GaNi$_{9}$As$_{2}$ [P4/mmm]; r²SCAN; As quadrupolar coupling constant C$_{Q}$ (absolute value): 5.06 MHz; highest NQR transition frequency for As: 2.53 MHz